SmMn2O5 (Pbam) was studied in DFT-HSE06 (remark: 4f levels left out), where its theoretical least direct gap equals 3.13 eV.

trigonal At2SeSr2 (P-3m1) was studied in r2SCAN+rVV10, where its field gradient Vzz (Sr) equals 0.182 ×10²¹ V/m², its field gradient's asymmetry (Sr) equals 0.00, its quadrupole coupling size (Sr) equals 1.34 MHz, its highest NQR line (Sr) equals 0.224 MHz, its field gradient Vzz (Se) equals -2.63 ×10²¹ V/m² and its field gradient's asymmetry (Se) equals 0.00.

Within r2SCAN+U, monoclinic trirutile CrO6Ta2 is found to have an elastic constant (C44) of 83.8 GPa, an elastic constant (C55) of 83.4 GPa, an elastic constant (C66) of 136 GPa, an elastic constant (C15) of -12.7 GPa, an elastic constant (C25) of -5.6 GPa and an elastic constant (C35) of -24.0 GPa.

monoclinic Cs3NdPm2S6 (C2/m) was studied in r2SCAN+rVV10, where its hole mass (along b) equals 0.77 m_e, its hole mass (along a) equals 0.78 m_e and its hole mass (normal to the ab plane) equals 4.1 m_e.

monoclinic Br5TlU (C2/c) was studied in r2SCAN+U, where its net magnetic moment equals 0.00 μB per atom.

orthorhombic Al4Mn3Pd (Pmmm) was studied in DFT-r2SCAN, where its field gradient Vzz (Pd) equals 9.43 ×10²¹ V/m², its field gradient's asymmetry (Pd) equals 0.28, its quadrupole coupling size (Pd) equals 151 MHz and its highest NQR line (Pd) equals 44.5 MHz.

Within r2SCAN+U, trigonal AlCr3O6 (P-3m1) is found to have a nearest neighbours (Al–O) of 1.79 Å and a nearest neighbours (Cr–O) of 1.89 Å.

Within r2SCAN shifted to the HSE06 gap, Ba5B4O10F2 (C2/c) is found to have a refractive index at 589 nm (at 24° from c) of 1.70, a refractive index at 589 nm (at 30° from a) of 1.72 and a refractive index at 589 nm (along b) of 1.72.

monoclinic LaNaO12P4 (P2_1/c) was studied in DFT-r2SCAN, where its nearest neighbours (P–O) equals 1.49 Å, its nearest neighbours (Na–O) equals 2.37 Å and its nearest neighbours (La–O) equals 2.44 Å.

Within r2SCAN+rVV10, orthorhombic CoMnRb2S4 (Fddd) is found to have a net magnetic moment of 0.00 μB per atom.

monoclinic Bi3ClS2Se2 (C2/m) was studied in r2SCAN+rVV10 shifted to the HSE06 gap, where its refractive index at long wavelengths equals 3.63, its electronic permittivity equals 13.1, its refractive index at 589 nm equals 4.30, its birefringence at long wavelengths equals 0.199, its birefringence at 589 nm equals 0.641 and its onset of direct absorption at 1 per μm equals 1.46 eV.

Within DFT-r2SCAN, orthorhombic Ag2Mg3Sc3 (Pmmm) is found to have a permittivity at 633 nm (ε1) of -3.8 and a permittivity at 633 nm (ε2) of 13.

Sr2YBiCu2O7 (Ima2) was studied in DFT-r2SCAN, where its elastic constant (C11) equals 173 GPa, its elastic constant (C12) equals 53.1 GPa, its elastic constant (C13) equals 53.1 GPa, its elastic constant (C22) equals 242 GPa, its elastic constant (C23) equals 90.4 GPa and its elastic constant (C33) equals 239 GPa.

Within r2SCAN+rVV10, orthorhombic AsBa2Bi (Cmcm) is found to have a formation energy of -1.13 eV per atom.

Y2ScCu2 (P4/mbm) was studied in DFT-r2SCAN, where its mean Bader charge (Y) equals 1.45 e, its mean Bader charge (Sc) equals 0.78 e and its mean Bader charge (Cu) equals -1.84 e.

tetragonal Ga4Rh5Ti (P4/mmm) was studied in DFT-r2SCAN, where its interband ε2 (0.5 eV) equals 53, its interband ε2 (0.75 eV) equals 45, its interband ε2 (1 eV) equals 34, its interband ε2 (1.25 eV) equals 21, its interband ε2 (1.5 eV) equals 18 and its interband ε2 (2 eV) equals 19.